Crystal & System & Method & Remark & Result \\
\hline
the gas-phase dissociation Fe(CO)4(OH2)⁻ (in loosely held pieces) → Fe(CO)3(OH2)⁻ (as loosely held pieces) + CO & - & ωB97M-V//ωB97X-D3(BJ) & not checked against measurements; the double hybrid and the other functionals disagree; a ground state's spin is unsure & dissociation energy at 0 K 1.81 eV \\
F diffusion into the Al/Ni-terminated NiAl(110) surface & F areal density 1.4 nm⁻², from the energetically preferred site in the top 2.15 Å to that 2.15–4.3 Å below the surface & RPBE on rescaled rev-vdW-DF2 geometries & not checked against measurements & overall barrier (without zero-point energy) 0.41 eV \\
initially bare bixbyite In2O3(111), after adsorbing 20.3 H per nm² & 1.78 nm² cell & r²SCAN+rVV10 & a rebuilt layer, which a real surface needn't reach; electrons probably enter the slab's conduction band, so it's sensitive to the cell and method & shift of the vacuum level from the unmodified surface (against the potential deep in the slab) -0.99 eV \\
HfO$_{2}$ (Pbcn, SG 60) with zirconium at 75% of cation sites & no applied stress, one SQS realization with cell contents Zr$_{24}$Hf$_{8}$O$_{64}$ & r²SCAN+rVV10 & - & calculated band gap (counting any defect levels) 5.11 eV \\
W(110) (clean surface) & (cyclopentadienyl)tris(dimethylamido)hafnium adsorbed on a full inhibitor layer of hexanethiol (bound by HexSH → C6H13S* + ½ H2; 6.1 per nm²), less one molecule per cell,, supercell area of 1.48 nm² & transition-state theory on r²SCAN+rVV10 & not checked against measurements; the reference layer relaxed to a lower form; with estimated vibrations & Arrhenius activation energy of molecular desorption (250 °C) 0.66 eV; log10 of the prefactor of molecular desorption in s⁻¹ (250 °C) 19.1; log10 of the rate constant of molecular desorption in s⁻¹ (150 °C) 11.2; log10 of the rate constant of molecular desorption in s⁻¹ (250 °C) 12.7 \\
rutile-structured TiO$_{2}$ with Ti-site co-substitution of 1 Ga and 1 Ta per 16-f.u. supercell & lowest arrangement found, stress-free, space group Fmmm, the ideal rutile cell's axes a ≤ b & PBEsol on r²SCAN+rVV10 geometries & not checked against measurements & mean Born effective charge of Ti along a 6.18 e; mean Born effective charge of Ti along b 6.18 e; mean Born effective charge of Ti along c 7.46 e; mean Born effective charge of Ta along a 6.93 e; mean Born effective charge of Ta along b 6.93 e; mean Born effective charge of Ta along c 8.98 e \\
MgO & complex of a sodium-on-magnesium substitution and a magnesium vacancy defect, ground-state configuration along the migration path & r²SCAN & the pair may not be bound; a rival form or path lies close; not checked against measurements & lowest principal value of the elastic dipole (positive if it expands the crystal) (charge -3, Fermi level at the valence band top) 12.7 eV; middle principal value of the elastic dipole (positive if it expands the crystal) (charge -3, Fermi level at the valence band top) 12.9 eV; highest principal value of the elastic dipole (positive if it expands the crystal) (charge -3, Fermi level at the valence band top) 14.9 eV \\
GaSb & oxygen interstitial migration, path: the lowest for long-range travel, charge 0 & r²SCAN & not checked against measurements & migration barrier at a hydrostatic volume change of -1.5% 1.293 eV; migration barrier at a hydrostatic volume change of +1.5% 1.292 eV; migration barrier at -2% biaxial strain in the (001) plane in the most favourable orientation 1.236 eV; migration barrier at +2% biaxial strain in the (001) plane in the most favourable orientation 1.254 eV; migration barrier at -1% strain under uniaxial stress along [110] in the most favourable orientation 1.291 eV; migration barrier at +1% strain under uniaxial stress along [110] in the most favourable orientation 1.310 eV \\
appearance of Cl⁺ from gaseous MoOCl(NH$_{2}$) under electron impact (co-products: MoO(NH$_{2}$) + 2 e⁻) & - & ωB97M-V//ωB97X-D3(BJ) & not checked against measurements; a ground state's spin is unsure & thermochemical threshold energy at 0 K 17.44 eV \\
gas-phase dissociative ionization e⁻ + Zn(Me-amd)2 → Zn(Me-amd) + Me-amd⁺ (rearranged) + 2 e⁻ & Me-amd: N,N'-dimethylacetamidinato & PBE0-D3(BJ)//ωB97X-D3(BJ) & not checked against measurements & thermochemical threshold energy at 0 K 11.76 eV \\
reaction Rh(acac)(CO)* → Rh(acac)* + CO* on Al/Rh-terminated RhAl(110) & acac: acetylacetonate & RPBE//rev-vdW-DF2 & this method puts whole depositions too far uphill & reaction energy (each species adsorbed separately) 0.28 eV \\
InGaZnO$_{4}$ in a low-density amorphous state at 5.24 g/cm³ & O atom (bonded to 2 Ga at 1.76 to 1.79 Å), defect-free, melt-quenched sample 3 & r²SCAN with semicore states & such values missed their lab check; a learned potential made the glass & quadrupole coupling C_Q of ¹⁷O -5.43 MHz \\